First-principles data

| Formula | Symmetry | System | Theory | Result |
|---|---|---|---|---|
| Cs2PbCrCl6 | Fm-3m | no spin | PBEsol | volume per atom 28 A^3/atom |
| TaW6Co | P4/mmm | - | SevenNet-0 (machine-learned potential) | C44 40.63 GPa; Voigt-Reuss-Hill Poisson ratio ν_VRH 0.436; polycrystalline longitudinal sound velocity 4.365 km/s; aggregate shear-wave velocity VS 1.473 km/s; ΘD (elastic) 198.7 K |